crystal & space group & method & remark & net moment [μB per atom] \\
\hline
Bi₅NaO₁₈Ta₄ & Cm & DFT-r2SCAN & - & 0.00 \\
CTa₂Zr & I4/mmm & DFT-r2SCAN & - & 0.00 \\
AgI₄K₅ & I4/mmm & r²SCAN+rVV10 & - & 0.00 \\
InGeTe3 & R-3 & r²SCAN+rVV10 & - & 0.00 \\
Sb₃Se₂ & C2/m & r²SCAN+rVV10 & - & 0.00 \\
TiGeO4 & Cmmm & r²SCAN+U+rVV10 & - & 0.00 \\
Ag₂BaGeTe₄ & I222 & DFT-HSE06 & - & 0.00 \\
DyIr₂Si₂ & I4/mmm & DFT-r2SCAN & 4f moments left out & 0.00 \\
O₂V(B) & C2/m & r²SCANh & the magnetic order is undecided & 0.33 \\
F₁₁Li₄OV₃ & P1 & r²SCAN+U & - & 0.00 \\
hexagonal GaInO₃ & P6₃/mmc & DFT-r2SCAN & - & 0.00 \\
Pd₄Sn₃Sr₂ & P-62m & DFT-r2SCAN & - & 0.00 \\